Simulation summary

PBEsol predicts that the TaMo6 (11-20) surface (R-3) (17.6 Å thick) has a DOS near E_F (about ±0.2 eV) of 0.733 states/eV per atom.
BEEF-vdW predicts that a (110) film of Ni4Zn (about 12 Å thick ({210} on the underlying cubic axes), with Cu for the outermost Ni) has a work function Φ of 4.67 eV.
HSE06 gives a neutral Sb antisite on the Ta site (SbTa) in Zr5TaSb2 (C2/c) (32-site supercell) a DOS near E_F (about ±0.4 eV) of 0.587 states/eV per atom.
HSE06+D3(BJ) predicts that Ga8TaTe7 (C2/m) (close pair) (remark: doubtful: it includes the strain energy of another functional's geometry) has a pair binding energy (negative = bound) of -3.631 eV.
LDA predicts that Pd2Te3 (R-3) has a DOS near E_F (about ±0.2 eV) of 0.572 states/eV per atom.
HSE06 predicts that Sn substituting for Al (site 2 of 4) in BaCa3Al8 (Cm) (1 in 24) has a ΔE_sub of -0.25 eV.
HSEsol predicts that a neutral H interstitial in Mg2Y3CrS8 (R-3m) (28-atom cell) has a computed width of the largest electronic gap close to E_F of 1.631 eV, a computed occupied-unoccupied gap of 0.000 eV, a net spin magnetic moment per cell of 7 μ_B and a maximum atom-resolved spin moment of 3.443 μ_B.
PBEsol gives BaCu2Al (C2/m) an atomic volume of 22.2 A^3/atom.